{"compound": "substitutional defect W_S in an unsupported 2H-WS2 sheet one monolayer thick", "method": "dielectric-dependent range-separated hybrid r2SCAN", "remark": "such values missed their lab check", "donor level (+1/0) above E_v [eV]": 1.15, "donor level (+1/0) below E_c [eV]": 1.78, "ε(+1/0) − E_vac [eV]": -5.28, "acceptor level (0/-1) above E_v [eV]": 2.25, "acceptor level (0/-1) below E_c [eV]": 0.68, "ε(0/-1) − E_vac [eV]": -4.18}
{"compound": "α-calcium fluoride", "system": "F monovacancy, in its lowest form at each charge", "method": "DD-r2SCAN", "remark": "not checked against measurements", "donor level (+1/0) above E_v [eV]": 9.92, "linear pressure coefficient of ε(+1/0) − E_VBM [meV/GPa]": 3, "shift per unit pressure of the (+1/0) trap depth measured from the conduction band edge, E_C − E_T [meV/GPa]": 67}
{"compound": "substitutional Zn on the Ga site in freestanding GaTe monolayer", "method": "r2SCAN+rVV10 with spin–orbit coupling", "remark": "such values missed their lab check", "donor level (+1/0) above E_v [eV]": -0.21, "donor level (+1/0) below E_c [eV]": 1.92, "ε(+1/0) − E_vac [eV]": -5.62, "acceptor level (0/-1) above E_v [eV]": 0.58, "acceptor level (0/-1) below E_c [eV]": 1.13, "ε(0/-1) − E_vac [eV]": -4.83}
{"compound": "diamond-cubic Ge", "space_group": "Fd-3m", "system": "Co on Ge's site, net spin 1 μB at charge 0 and 2 μB at charge -1", "method": "hybrid DFT (HSE06)", "remark": "may be a broken-symmetry spin state; depends on the cell's size", "acceptor level (0/-1) above E_v [eV]": 0.15, "acceptor level (0/-1) below E_c [eV]": 0.64, "lab value": "Ge (Fd-3m): defect level above the valence band = 0.4 eV (for Co, acceptor), defect level below the conduction band = 0.3 eV (for Co, acceptor)"}
{"compound": "diamond cubic silicon", "space_group": "No. 227", "system": "Al-vacancy complex, net spin 2 μB at charge -1 and 1 μB at charge -2", "method": "DD-r2SCAN", "remark": "the spin is unsure; it has rearranged away from the named sites", "double acceptor level (-1/-2) above E_v [eV]": 0.91, "double acceptor level (-1/-2) below E_c [eV]": 0.24}
{"compound": "a vacancy of O in free-standing monolayer BiOCl", "method": "r2SCAN+rVV10 with spin–orbit coupling", "remark": "one charge is never the lowest in HSE06 (negative U); such values missed their lab check", "acceptor level (0/-1) above E_v [eV]": 2.87, "acceptor level (0/-1) below E_c [eV]": -0.02, "ε(0/-1) − E_vac [eV]": -4.87, "double acceptor level (-1/-2) above E_v [eV]": 2.87, "double acceptor level (-1/-2) below E_c [eV]": -0.02, "ε(-1/-2) − E_vac [eV]": -4.87}
{"compound": "zinc-blende ZnSe", "space_group": "F-43m", "system": "interstitial Ni", "method": "hybrid DFT (HSE06)", "remark": "a lower state may be missing; less sure for a partly filled d or f shell; a charge may not be stable; the host's gap may be too narrow; this method missed its lab check", "double donor level (+2/+1) above E_v [eV]": 0.26, "double donor level (+2/+1) below E_c [eV]": 2.16}
{"compound": "Sc adatom on free-standing monolayer 2H-WSe2", "method": "hybrid DFT (HSE06)", "remark": "the carrier is lower when delocalised; the same atoms are lower as another defect; such values missed their lab check", "acceptor level (0/-1) above E_v [eV]": 2.47, "acceptor level (0/-1) below E_c [eV]": -0.40, "ε(0/-1) − E_vac [eV]": -3.00}
{"compound": "cubic indium oxide", "system": "interstitial Ru atom", "method": "r2SCAN with HSE06 band edges + a hydrogenic model with r2SCAN's band mass", "remark": "a lower state may be missing; less sure for a partly filled d or f shell; the host's gap may be too narrow", "double donor level (+2/+1) above E_v [eV]": 2.50, "double donor level (+2/+1) below E_c [eV]": 0.10, "donor level (+1/0) above E_v [eV]": 2.58, "donor level (+1/0) below E_c [eV]": 0.03}
{"compound": "rutile titanium dioxide", "system": "Pt at the Ti position", "method": "G0W0@r2SCAN + r2SCAN relaxation energies", "remark": "spin-orbit coupling matters here, and is left out; less sure for a partly filled d or f shell; a charge may not be stable; the host's gap is unsure; a doubtful quasiparticle; not converged with the cell's size; not checked against measurements", "double acceptor level (-1/-2) above E_v [eV]": 2.85}
{"compound": "Ga-for-Sn substitution in suspended single-layer SnS with puckered (phosphorene-like) structure", "method": "hybrid DFT (HSE06)", "remark": "one charge is never the lowest in HSE06 (negative U); such values missed their lab check", "donor level (+1/0) above E_v [eV]": 1.34, "donor level (+1/0) below E_c [eV]": 0.89, "ε(+1/0) − E_vac [eV]": -3.87, "acceptor level (0/-1) above E_v [eV]": 1.25, "acceptor level (0/-1) below E_c [eV]": 0.98, "ε(0/-1) − E_vac [eV]": -3.96}
{"compound": "alpha-silicon nitride", "system": "C at the Si position, on the 6c site with 4 N neighbours at a mean 1.74 Å", "method": "G0W0@r2SCAN + r2SCAN relaxation energies", "remark": "the host's gap may be too narrow; not converged with the cell's size; not checked against measurements", "acceptor level (0/-1) above E_v [eV]": 4.96, "double acceptor level (-1/-2) above E_v [eV]": 5.17}
{"compound": "β-silicon carbide", "system": "Ti at the C position", "method": "hybrid DFT (HSE06)", "remark": "less sure for a partly filled d or f shell; a lower state may be missing; this method missed its lab check", "double donor level (+2/+1) above E_v [eV]": 1.69, "double donor level (+2/+1) below E_c [eV]": 0.54, "donor level (+1/0) above E_v [eV]": 2.05, "donor level (+1/0) below E_c [eV]": 0.17, "lab value": "SiC (4H, P63mc): defect level below the conduction band = 0.12 eV (for Ti, donor), defect level below the conduction band = 0.17 eV (for Ti, donor, deeper of two levels)"}
{"compound": "monoclinic hafnium oxide", "system": "complex formed by an O monovacancy and F at the O position, in its lowest form at each charge", "method": "DD-r2SCAN", "remark": "not checked against measurements", "acceptor level (0/-1) above E_v [eV]": 5.94, "linear pressure coefficient of ε(0/-1) − E_VBM [meV/GPa]": 13, "shift per unit pressure of the (0/-1) trap depth measured from the conduction band edge, E_C − E_T [meV/GPa]": -5}
{"compound": "AlSb", "space_group": "F-43m", "system": "interstitial Mg", "method": "DD-RSH-CAM", "remark": "a lower state may be missing; the guest may have taken a host atom's site; spin-orbit coupling matters here, and is left out; this method missed its lab check", "transition level (+2/0) above E_v [eV]": 0.91, "transition level (+2/0) below E_c [eV]": 0.88}
{"compound": "α-germanium selenide", "space_group": "No. 62", "system": "O at the Se position", "method": "hybrid DFT (HSE06)", "remark": "a charge may not be stable", "transition level (0/-2) above E_v [eV]": 1.35, "transition level (0/-2) below E_c [eV]": 0.01}
{"compound": "an extra Ru atom in hydrogenated amorphous silicon carbonitride (SiCN:H) with 21% H", "system": "mean over cells' lowest sites", "method": "HSE06 on r2SCAN geometries", "remark": "not checked against measurements; the glass is a bond-switching model; the guest binds to a flaw of the glass in some cells", "donor level (+1/0) above E_v [eV]": 0.57, "acceptor level (0/-1) above E_v [eV]": 2.41}
{"compound": "diamond (carbon)", "system": "interstitial Na atom", "method": "DD-RSH-CAM", "remark": "the carriers may be the host's own; a lower state may be missing; this method missed its lab check", "donor level (+1/0) above E_v [eV]": 4.09, "donor level (+1/0) below E_c [eV]": 1.47}
{"compound": "alpha-alumina", "space_group": "No. 167", "system": "interstitial Co atom, net spin 3 μB at charge +2 and 2 μB at charge +1", "method": "DFT (r2SCAN)", "remark": "this method missed its lab check", "double donor level (+2/+1) above E_v [eV]": 2.60, "double donor level (+2/+1) below E_c [eV]": 4.55}
{"compound": "zincblende indium phosphide", "system": "Ir at the In position", "method": "r2SCAN+rVV10 with HSE06 band edges", "remark": "spin-orbit coupling matters here, and is left out; less sure for a partly filled d or f shell", "double donor level (+2/+1) above E_v [eV]": 0.33, "double donor level (+2/+1) below E_c [eV]": 1.09, "donor level (+1/0) above E_v [eV]": 0.78, "donor level (+1/0) below E_c [eV]": 0.64, "acceptor level (0/-1) above E_v [eV]": 1.08, "acceptor level (0/-1) below E_c [eV]": 0.33}
{"compound": "wurtzite gallium nitride", "space_group": "No. 186", "system": "complex formed by a Ga monovacancy and Sc at the Ga position, net spin 1 μB at charge -2 and 0 μB at charge -3", "method": "hybrid DFT (HSE06)", "triple acceptor level (-2/-3) above E_v [eV]": 2.16, "triple acceptor level (-2/-3) below E_c [eV]": 1.05}
{"compound": "N on O's site in amorphous InGaZnO4 (cooled at 270 K/ps)", "system": "at an O site originally bonded to Ga at 1.83 Å, Ga at 1.99 Å, In at 2.21 Å, In at 2.45 Å", "method": "hybrid DFT (HSE06)", "remark": "a learned potential made the glass; not checked against measurements, and a related check on crystals missed; one site in one model; may include the glass's own relaxation", "transition level (+1/-1) above E_v [eV]": 1.26}
{"compound": "h-boron nitride", "system": "interstitial F atom", "method": "hybrid DFT (HSE06)", "remark": "a lower state may be missing; the host's gap may be too narrow; this method missed its lab check", "acceptor level (0/-1) above E_v [eV]": 0.86, "acceptor level (0/-1) below E_c [eV]": 4.65}
{"compound": "monoclinic gallium oxide", "system": "complex formed by an interstitial H atom and an O monovacancy, on the O site with 3 Ga neighbours at a mean 1.91 Å, net spin 1 μB at charge +2 and 0 μB at charge +1, in a metastable form at charge +1", "method": "hybrid DFT (HSE06)", "remark": "one charge is never the lowest (negative U); the pair isn't bound at some charges", "double donor level (+2/+1) above E_v [eV]": 2.17, "double donor level (+2/+1) below E_c [eV]": 2.04}
{"compound": "single interstitial Li atom in a-Si4O5N2", "system": "mean over cells' lowest sites", "method": "PBEsol on r2SCAN geometries", "remark": "not checked against measurements; a learned potential made the glass; charge or spin leaves the guest in some cells", "donor level (+1/0) above E_v [eV]": 2.69}
{"compound": "substitutional F on the O site in freestanding SnO monolayer", "method": "r2SCAN+rVV10", "remark": "such values missed their lab check", "donor level (+1/0) above E_v [eV]": 1.92, "donor level (+1/0) below E_c [eV]": 1.49, "ε(+1/0) − E_vac [eV]": -3.93, "acceptor level (0/-1) above E_v [eV]": 2.72, "acceptor level (0/-1) below E_c [eV]": 0.70, "ε(0/-1) − E_vac [eV]": -3.13}
{"compound": "InAl7N8", "space_group": "Cm", "system": "Mo on Al's site, an ordered alloy, on the 4b site with 4 N neighbours at a mean 1.90 Å", "method": "r2SCAN with HSE06 band edges", "remark": "less sure for a partly filled d or f shell; the host's gap may be too narrow", "double donor level (+2/+1) above E_v [eV]": 1.77, "double donor level (+2/+1) below E_c [eV]": 2.76, "donor level (+1/0) above E_v [eV]": 3.53, "donor level (+1/0) below E_c [eV]": 1.00}
{"compound": "hafnon (hafnium silicate)", "system": "interstitial W atom", "method": "DD-RSH-CAM", "remark": "a lower state may be missing; spin-orbit coupling matters here, and is left out; less sure for a partly filled d or f shell; this method missed its lab check", "transition level (+5/+3) above E_v [eV]": 3.61, "transition level (+5/+3) below E_c [eV]": 5.25, "triple donor level (+3/+2) above E_v [eV]": 4.37, "triple donor level (+3/+2) below E_c [eV]": 4.49, "double donor level (+2/+1) above E_v [eV]": 5.61, "double donor level (+2/+1) below E_c [eV]": 3.26}
{"compound": "single interstitial Sn atom in a-Si3N4", "system": "mean over cells' lowest sites", "method": "PBEsol on r2SCAN geometries", "remark": "not checked against measurements; a learned potential made the glass; the guest binds to a flaw of the glass in some cells; this method may prefer other sites; a charge between them is left out, as it didn't stay on the guest", "transition level (+2/0) above E_v [eV]": 1.18}
{"compound": "ZrO2", "space_group": "Pca21", "system": "Y on Zr's site", "method": "DD-RSH-CAM", "remark": "this method missed its lab check", "transition level (+1/-1) above E_v [eV]": 1.53, "transition level (+1/-1) below E_c [eV]": 4.93}
{"compound": "O_S in free-standing monolayer 1T-SnS2", "method": "rev-vdW-DF2", "remark": "such values missed their lab check", "transition level (+2/0) above E_v [eV]": -0.48, "transition level (+2/0) below E_c [eV]": 1.96, "ε(+2/0) − E_vac [eV]": -7.42}
{"compound": "alpha-arsenic triselenide", "system": "B at the As position, on the 4e site with 3 Se neighbours at a mean 2.42 Å", "method": "hybrid DFT (HSE06)", "remark": "a charge may not be stable; a lower state may be missing", "transition level (0/-2) above E_v [eV]": 2.04, "transition level (0/-2) below E_c [eV]": 0.02}